Computed values

When an isolated W adatom at the B-type step (triangular microfacet) on Os(0001) is calculated with r²SCAN+rVV10 (remark: this method missed its lab check on barriers), the Ea for hopping on the upper terrace is 0.763 eV, the diffusion barrier for hopping along the lower step edge is 1.130 eV, the activation energy for hopping down over the step edge, starting at the upper edge is 0.953 eV, the Ehrlich–Schwöbel barrier via hopping (saddle-point energy at the step minus that on the terrace) is 0.383 eV, the exchange barrier for interlayer transport down the step, measured from the upper-edge site is 1.004 eV and the Ehrlich–Schwoebel barrier for exchange (step-descent saddle energy minus terrace saddle energy) is 0.433 eV.
When a single Cr atom adsorbed at a close-packed step of Rh(100) is calculated with r²SCAN+rVV10 (remark: this method missed its lab check on barriers; the program warned about an electronic state; functionals disagree on its spin; the slab's magnetism may be an artefact), the Ea for hopping on the upper terrace is 0.668 eV, the diffusion barrier for hopping along the lower step edge is 0.483 eV, the activation energy for hopping down over the step edge, starting at the upper edge is 1.033 eV, the Ehrlich–Schwöbel barrier via hopping (saddle-point energy at the step minus that on the terrace) is 0.484 eV, the exchange barrier for interlayer transport down the step, measured from the upper-edge site is 1.006 eV and the Ehrlich–Schwoebel barrier for exchange (step-descent saddle energy minus terrace saddle energy) is 0.458 eV.
When a single Rh adatom at a B step (with a triangular microfacet) of Pd(111) is calculated with RPBE (remark: the same calculation in r2SCAN+rVV10 missed its lab check on barriers; the adatom is metastable, as it's lower once it enters or rearranges the surface; the slab's magnetism may be an artefact), the Ea for hopping on the upper terrace is 0.081 eV, the diffusion barrier for hopping along the lower step edge is 0.393 eV, the activation energy for hopping down over the step edge, starting at the upper edge is 0.611 eV, the Ehrlich–Schwöbel barrier via hopping (saddle-point energy at the step minus that on the terrace) is 0.507 eV, the exchange barrier for interlayer transport down the step, measured from the upper-edge site is 0.078 eV and the Ehrlich–Schwoebel barrier for exchange (step-descent saddle energy minus terrace saddle energy) is -0.027 eV.
When a single Pt adatom at a B step (with a triangular microfacet) of Ti(0001) is calculated with DFT (PBEsol) (remark: the same calculation in r2SCAN+rVV10 missed its lab check on barriers; the program warned about an electronic state), the Ea for hopping on the upper terrace is 0.222 eV, the Ehrlich–Schwöbel barrier via hopping (saddle-point energy at the step minus that on the terrace) is 1.353 eV and the Ehrlich–Schwoebel barrier for exchange (step-descent saddle energy minus terrace saddle energy) is 0.125 eV.
We ran RPBE on an isolated Ni adatom at the B-type step (triangular microfacet) on Co(0001) (remark: the same calculation in r2SCAN+rVV10 missed its lab check on barriers) and found that its Ea for hopping on the upper terrace is 0.123 eV, its diffusion barrier for hopping along the lower step edge is 0.314 eV, its activation energy for hopping down over the step edge, starting at the upper edge is 0.548 eV, its Ehrlich–Schwöbel barrier via hopping (saddle-point energy at the step minus that on the terrace) is 0.442 eV, its exchange barrier for interlayer transport down the step, measured from the upper-edge site is 0.242 eV and its Ehrlich–Schwoebel barrier for exchange (step-descent saddle energy minus terrace saddle energy) is 0.136 eV.
We ran DFT (PBEsol) on a single W adatom at an A step (with a square microfacet) of Hf(0001) (remark: the same calculation in r2SCAN+rVV10 missed its lab check on barriers; the adatom is metastable, as it's lower once it enters or rearranges the surface; it may sink or react before it hops) and found that its Ea for hopping on the upper terrace is 0.308 eV and its diffusion barrier for hopping along the lower step edge is 0.981 eV.